Calculated properties

cubic perovskite strontium ferrate(IV), biaxially strained by +3% in the (110) plane, cell otherwise fixed | PBEsol+DMFT | largest lasting moment of a d shell in the paramagnet: 3.783 μB | largest instantaneous moment of a d shell: 3.940 μB
NbO (niobium monoxide) (space group Pm-3m), under uniaxial strain of -0.5% in the [111] direction | PBEsol+DMFT | largest lasting moment of a d shell in the paramagnet: 0.122 μB | largest instantaneous moment of a d shell: 1.582 μB | mass enhancement of the quasiparticles: 1.131
CuBi2VO6 (space group C2/m), fixed CuBi2MnO6 cell | PBEsol+DMFT | largest lasting moment of a d shell in the paramagnet: 1.007 μB | largest instantaneous moment of a d shell: 1.596 μB
NaCrTiS4 (space group Cm), at 2.5 GPa | PBEsol+DMFT | largest lasting moment of a d shell in the paramagnet: 2.925 μB | largest instantaneous moment of a d shell: 3.182 μB
ScRhIn5 (space group P4/mmm) | PBEsol+DMFT | largest lasting moment of a d shell in the paramagnet: 0.041 μB | largest instantaneous moment of a d shell: 1.113 μB | mass enhancement of the quasiparticles: 1.019
Sr2ZnCuO4 (space group Amm2) | PBEsol+DMFT | largest lasting moment of a d shell in the paramagnet: 0.942 μB | largest instantaneous moment of a d shell: 0.978 μB
MnIn12 (space group Im-3) | PBEsol+DMFT | largest lasting moment of a d shell in the paramagnet: 3.540 μB | largest instantaneous moment of a d shell: 3.681 μB
Co2ZnSn (space group Fm-3m), +1.6% biaxial strain in the (110) plane | PBEsol+DMFT | largest lasting moment of a d shell in the paramagnet: 0.297 μB | largest instantaneous moment of a d shell: 1.367 μB | mass enhancement of the quasiparticles: 1.696